According to r2SCAN, Sr4Zr3Ti3O16 (space group I-4m2, tetragonal) has a net moment of 0.00 μB per atom.

At the r2SCAN level, Er8Os5Cu3 (space group Pm-3m, cubic) (remark: 4f moments left out) shows a net moment of 0.00 μB per atom.